Computed values

r²SCAN run on In-Ga-Zn oxide (amorphous, 1:3:6 metal atomic ratio), Zn atom (bonded to 2 O and 1 H; to 3 O without the defect; 1.48 Å from the defect) at an O vacancy holding one H (charge -1; as H on metal; the missing O was bonded to 1 Ga and 3 Zn; nearest metals Zn at 1.5 Å, Ga at 1.7 Å, Zn at 2.0 Å, Zn at 2.3 Å and Ga at 3.5 Å) (remark: not checked against measurements; a learned potential made the glass; metals trap two of the electrons, and in HSE06 such forms are almost never as stable as charge +1; without the cell's charged background, about 0.2 eV higher per unit of positive charge; with the core hole its sign may differ) finished: ΔEB(Zn 1s, initial state) with respect to the pristine-film Zn average = 0.84 eV, initial-state ΔBE(Zn 1s) vs. the same atom without the defect = 0.18 eV
r²SCAN run on Ga-Zn-O in the amorphous phase (Ga:Zn at. ratio 1:1), Zn atom (bonded to 4 O; 1.83 Å from the defect) at an O vacancy (charge +2; the missing O was bonded to 2 Ga and 1 Zn; nearest metals Zn at 1.8 Å, Ga at 2.0 Å, Ga at 2.4 Å, Ga at 3.0 Å and Zn at 3.2 Å) (remark: not checked against measurements; a learned potential made the glass; without the cell's charged background, about 0.2 eV higher per unit of positive charge; with the core hole its sign may differ) finished: ΔEB(Zn 1s, initial state) with respect to the pristine-film Zn average = 0.34 eV, initial-state ΔBE(Zn 1s) vs. the same atom without the defect = 0.23 eV
r²SCAN run on Ga-Zn-O in the amorphous phase (Ga:Zn at. ratio 2:1), Zn atom (bonded to 4 O; 3.91 Å from the defect) at interstitial H (charge -1; as H on metal; nearest metals Ga at 1.6 Å, Ga at 2.0 Å, Ga at 2.5 Å, Ga at 3.1 Å and Zn at 3.4 Å) (remark: not checked against measurements; a learned potential made the glass; usually not the lowest form at this charge; without the cell's charged background, about 0.2 eV higher per unit of positive charge; with the core hole its sign may differ) finished: ΔEB(Zn 1s, initial state) with respect to the pristine-film Zn average = -0.27 eV, initial-state ΔBE(Zn 1s) vs. the same atom without the defect = -0.06 eV
r²SCAN run on In-Ga-Zn oxide (amorphous, 1:4:1 metal atomic ratio), Zn atom (bonded to 4 O; 2.76 Å from the defect) at an O vacancy (charge 0; the missing O was bonded to 3 Ga; nearest metals Ga at 2.2 Å, Ga at 2.3 Å, Ga at 2.3 Å, Zn at 2.8 Å and Ga at 3.1 Å) (remark: not checked against measurements; a learned potential made the glass; includes a lasting rearrangement of the glass; with the core hole its sign may differ) finished: ΔEB(Zn 1s, initial state) with respect to the pristine-film Zn average = 0.01 eV, initial-state ΔBE(Zn 1s) vs. the same atom without the defect = 0.23 eV
r²SCAN run on Ga-Zn-O in the amorphous phase (Ga:Zn at. ratio 1:2), Zn atom (bonded to 4 O; 2.93 Å from the defect) at interstitial H (charge +1; as a hydroxyl; nearest metals Zn at 2.2 Å, Ga at 2.5 Å, Zn at 2.5 Å, Zn at 2.9 Å and Ga at 3.0 Å) (remark: not checked against measurements; a learned potential made the glass; without the cell's charged background, about 0.2 eV higher per unit of positive charge; with the core hole its sign may differ) finished: ΔEB(Zn 1s, initial state) with respect to the pristine-film Zn average = 0.42 eV, initial-state ΔBE(Zn 1s) vs. the same atom without the defect = 0.12 eV
r²SCAN run on amorphous In-Zn oxide (In:Zn = 1:3), Zn atom (bonded to 5 O; 3.68 Å from the defect) at an O vacancy with one H 2.4 Å away (charge -1; as H on metal; the missing O was bonded to 1 In and 3 Zn; the metals nearest to the vacant site are In at 1.7 Å, Zn at 1.8 Å, Zn at 2.0 Å, Zn at 2.3 Å and In at 3.3 Å) (remark: not checked against measurements; a learned potential made the glass; it may ionize in a larger cell; metals trap two of the electrons, and in HSE06 such forms are almost never as stable as charge +1; without the cell's charged background, about 0.2 eV higher per unit of positive charge; with the core hole its sign may differ) finished: ΔEB(Zn 1s, initial state) with respect to the pristine-film Zn average = -0.25 eV, initial-state ΔBE(Zn 1s) vs. the same atom without the defect = -0.11 eV
r²SCAN run on amorphous In-Zn oxide (In:Zn = 1:5), Zn atom (bonded to 4 O; 2.76 Å from the defect) at interstitial H (charge +1; as a hydroxyl; nearest metals Zn at 2.3 Å, Zn at 2.4 Å, Zn at 2.8 Å, Zn at 2.8 Å and Zn at 2.8 Å) (remark: not checked against measurements; a learned potential made the glass; without the cell's charged background, about 0.2 eV higher per unit of positive charge; with the core hole its sign may differ) finished: ΔEB(Zn 1s, initial state) with respect to the pristine-film Zn average = 0.01 eV, initial-state ΔBE(Zn 1s) vs. the same atom without the defect = 0.18 eV
r²SCAN run on In-Zn-O in the amorphous phase (In:Zn at. ratio 2:1), Zn atom (bonded to 4 O; 2.46 Å from the defect) at interstitial H (charge -1; as a hydroxyl; nearest metals Zn at 2.5 Å, Zn at 2.6 Å, In at 2.7 Å, In at 2.8 Å and In at 2.9 Å) (remark: not checked against measurements; a learned potential made the glass; metals trap two of the electrons, and in HSE06 such forms are almost never as stable as charge +1; includes a lasting rearrangement of the glass; without the cell's charged background, about 0.2 eV higher per unit of positive charge; with the core hole its sign may differ) finished: ΔEB(Zn 1s, initial state) with respect to the pristine-film Zn average = 0.06 eV, initial-state ΔBE(Zn 1s) vs. the same atom without the defect = -0.23 eV
r²SCAN run on In-Ga-Zn oxide (amorphous, 1:1:2 metal atomic ratio), Zn atom (bonded to 4 O; 3.12 Å from the defect) at an O vacancy with one H 3.1 Å away (charge -1; as H on metal; the missing O was bonded to 1 In, 1 Ga and 2 Zn; the metals nearest to the vacant site are In at 1.7 Å, In at 2.1 Å, Zn at 2.2 Å, Ga at 2.7 Å and Zn at 3.2 Å) (remark: not checked against measurements; a learned potential made the glass; metals trap two of the electrons, and in HSE06 such forms are almost never as stable as charge +1; includes a lasting rearrangement of the glass; without the cell's charged background, about 0.2 eV higher per unit of positive charge; with the core hole its sign may differ) finished: ΔEB(Zn 1s, initial state) with respect to the pristine-film Zn average = -0.30 eV, initial-state ΔBE(Zn 1s) vs. the same atom without the defect = 0.23 eV
r²SCAN run on In-Ga-Zn oxide (amorphous, 2:1:3 metal atomic ratio), Zn atom (bonded to 4 O; 3.85 Å from the defect) at interstitial H (charge -1; as H on metal; nearest metals Ga at 1.6 Å, In at 2.1 Å, In at 2.9 Å, Zn at 3.4 Å and Ga at 3.7 Å) (remark: not checked against measurements; a learned potential made the glass; usually not the lowest form at this charge; includes a lasting rearrangement of the glass; without the cell's charged background, about 0.2 eV higher per unit of positive charge; with the core hole its sign may differ) finished: ΔEB(Zn 1s, initial state) with respect to the pristine-film Zn average = -0.43 eV, initial-state ΔBE(Zn 1s) vs. the same atom without the defect = -0.14 eV
r²SCAN run on Ga-Zn-O in the amorphous phase (Ga:Zn at. ratio 1:5), Zn atom (bonded to 5 O; 3.85 Å from the defect) at an O vacancy with one H 2.6 Å away (charge -1; as H on metal; the missing O was bonded to 1 Ga and 2 Zn; the metals nearest to the vacant site are Zn at 1.4 Å, Zn at 1.5 Å, Zn at 1.8 Å, Ga at 2.5 Å and Zn at 2.9 Å) (remark: not checked against measurements; a learned potential made the glass; it may ionize in a larger cell; metals trap two of the electrons, and in HSE06 such forms are almost never as stable as charge +1; without the cell's charged background, about 0.2 eV higher per unit of positive charge; with the core hole its sign may differ) finished: ΔEB(Zn 1s, initial state) with respect to the pristine-film Zn average = -0.12 eV, initial-state ΔBE(Zn 1s) vs. the same atom without the defect = -0.17 eV
r²SCAN run on In-Ga-Zn oxide (amorphous, 1:1:4 metal atomic ratio), Zn atom (bonded to 5 O; 2.65 Å from the defect) at interstitial H (charge +1; as a hydroxyl; nearest metals Zn at 2.4 Å, Zn at 2.4 Å, Zn at 2.5 Å, Zn at 2.7 Å and In at 2.7 Å) (remark: not checked against measurements; a learned potential made the glass; without the cell's charged background, about 0.2 eV higher per unit of positive charge; with the core hole its sign may differ) finished: ΔEB(Zn 1s, initial state) with respect to the pristine-film Zn average = -0.35 eV, initial-state ΔBE(Zn 1s) vs. the same atom without the defect = -0.12 eV